{"compound": "InGaB2N4", "space_group": "I-42m, No. 121", "system": "(110) in-plane biaxial strain of +1.6%, no out-of-plane cell relaxation", "method": "r2SCAN", "strain-induced change in total energy [meV per atom]": 8.429, "average in-plane normal stress (+ tensile, − compressive) [GPa]": 9.303}
{"compound": "HgHfCl6", "space_group": "R-3, No. 148", "system": "+4.5% axial strain in the [0001] direction", "method": "r²SCAN+D3(BJ)-ATM", "strain-induced change in total energy [meV per atom]": 6.204, "applied uniaxial stress (σ > 0 for tension) [GPa]": 1.764}
{"compound": "Zr2MoAu", "space_group": "Fm-3m, No. 225", "system": "ε_biax = +2% in the (001) plane", "method": "PET-OMat-S (machine-learned potential)", "strain-induced change in total energy [meV per atom]": 8.072, "average in-plane normal stress (+ tensile, − compressive) [GPa]": 3.393}
{"compound": "SnCd4Se5", "space_group": "I-4, No. 82", "system": "ε_biax = +2% in the (001) plane", "method": "SG4", "strain-induced change in total energy [meV per atom]": 1.924, "average in-plane normal stress (+ tensile, − compressive) [GPa]": 0.545}
{"compound": "Cd2HgZnSe3S", "space_group": "Pmm2, No. 25", "system": "ε_biax = +1.2% in the (001) plane", "method": "r2SCAN", "strain-induced change in total energy [meV per atom]": 1.146, "average in-plane normal stress (+ tensile, − compressive) [GPa]": 0.573}
{"compound": "CaLaIn4", "space_group": "Imm2, No. 44", "system": "-1% axial strain in the [100] direction", "method": "PET-MAD-S 1.6 (machine-learned potential)", "strain-induced change in total energy [meV per atom]": 0.676, "applied uniaxial stress (σ > 0 for tension) [GPa]": -0.796}
{"compound": "BeCN2", "space_group": "I-4m2", "system": "+4.5% biaxial strain in the (001) plane", "method": "optB86b-vdW", "strain-induced change in total energy [meV per atom]": 19.85, "average in-plane normal stress (+ tensile, − compressive) [GPa]": 7.075}
{"compound": "Sc2GaAlN4", "space_group": "I-4, No. 82", "system": "ε_biax = +0.8% in the (001) plane", "method": "MACE-MPA-0 (machine-learned potential)", "strain-induced change in total energy [meV per atom]": 0.611, "average in-plane normal stress (+ tensile, − compressive) [GPa]": 0.923}
{"compound": "BaPdO3", "space_group": "P6_3mc, No. 186", "system": "-1.2% axial strain in the [11-20] direction", "method": "r2SCAN", "strain-induced change in total energy [meV per atom]": 0.757, "applied uniaxial stress (σ > 0 for tension) [GPa]": -1.357}
{"compound": "CuV2O6", "space_group": "P-1", "system": "+1% uniaxial strain along [001]", "method": "MACE-MPA-0+D3(BJ) (machine-learned potential)", "strain-induced change in total energy [meV per atom]": 0.215, "applied uniaxial stress (σ > 0 for tension) [GPa]": 0.565}
{"compound": "rock salt SnSe", "system": "ε = +2.4% along [110], all other strain components zero", "method": "PET-OMAD-S (machine-learned potential)", "strain-induced change in total energy [meV per atom]": 3.768, "applied uniaxial stress (σ > 0 for tension) [GPa]": 1.825}
{"compound": "Cd2ZnTe3", "space_group": "P3m1, No. 156", "system": "ε_biax = +1% in the (0001) plane", "method": "AM05", "strain-induced change in total energy [meV per atom]": 1.462, "average in-plane normal stress (+ tensile, − compressive) [GPa]": 0.737}
{"compound": "NaAg3HfS4", "space_group": "P-43m, No. 215", "system": "strained +1.12% in shear between [001] and [110]", "method": "r2SCAN", "strain-induced change in total energy [meV per atom]": 0.088, "shearing stress [GPa]": 0.099}
{"compound": "AgAl3As2Te2", "space_group": "P-4m2, No. 115", "system": "(100) in-plane biaxial strain of +1.6%, no out-of-plane cell relaxation", "method": "PBEsol", "strain-induced change in total energy [meV per atom]": 5.722, "average in-plane normal stress (+ tensile, − compressive) [GPa]": 2.112}
{"compound": "dehydroxylated pyrophyllite (Al2Si4O11)", "space_group": "P-1, No. 2", "system": "ε_biax = +2.25% in the (001) plane", "method": "rVV10", "strain-induced change in total energy [meV per atom]": 12.09, "average in-plane normal stress (+ tensile, − compressive) [GPa]": 6.710}
{"compound": "NaLi2BiI6", "space_group": "R3", "system": "+3% biaxial strain in the (0001) plane, other dimensions held", "method": "r2SCAN", "strain-induced change in total energy [meV per atom]": 7.130, "average in-plane normal stress (+ tensile, − compressive) [GPa]": 0.973}
{"compound": "AgCNS", "space_group": "R3m, No. 160", "system": "+1% axial strain in the [1-100] direction", "method": "PBEsol", "strain-induced change in total energy [meV per atom]": 0.085, "applied uniaxial stress (σ > 0 for tension) [GPa]": 0.128}
{"compound": "Ga4AsPSb2", "space_group": "I-4, No. 82", "system": "+1.5% axial strain in the [100] direction", "method": "LDA", "strain-induced change in total energy [meV per atom]": 1.354, "applied uniaxial stress (σ > 0 for tension) [GPa]": 1.195}
{"compound": "ordered ZnSe0.8Te0.2", "space_group": "I-4m2, No. 119", "system": "ε_biax = +1% in the (100) plane", "method": "r2SCAN", "strain-induced change in total energy [meV per atom]": 1.744, "average in-plane normal stress (+ tensile, − compressive) [GPa]": 1.161}
{"compound": "Li2CdI4", "space_group": "P-42m", "system": "+1.2% biaxial strain in the (001) plane", "method": "SevenNet-0 (machine-learned potential)", "strain-induced change in total energy [meV per atom]": 0.272, "average in-plane normal stress (+ tensile, − compressive) [GPa]": 0.100}
{"compound": "AgCuGa2O4", "space_group": "P-6m2, No. 187", "system": "(0001) in-plane biaxial strain of -3.6%, no out-of-plane cell relaxation", "method": "r2SCAN", "strain-induced change in total energy [meV per atom]": 35.85, "average in-plane normal stress (+ tensile, − compressive) [GPa]": -15.17}
{"compound": "3R-WS2", "system": "+1% axial strain in the [11-20] direction", "method": "GFN1-xTB (tight binding)", "remark": "doubtful: it relaxed to a cell whose proportions differ from the given one's by over 8%", "strain-induced change in total energy [meV per atom]": 1.014, "applied uniaxial stress (σ > 0 for tension) [GPa]": 1.897}
{"compound": "CsKBe2Br6", "space_group": "Cm, No. 8", "system": "ε_biax = +0.75% in the (100) plane", "method": "PBEsol+D3(BJ)", "strain-induced change in total energy [meV per atom]": 0.477, "average in-plane normal stress (+ tensile, − compressive) [GPa]": 0.372}
{"compound": "SrCdBiF", "space_group": "P4/nmm, No. 129", "system": "ε = +2% along [110], all other strain components zero", "method": "PET-OMat-S (machine-learned potential)", "strain-induced change in total energy [meV per atom]": 1.703, "applied uniaxial stress (σ > 0 for tension) [GPa]": 1.054}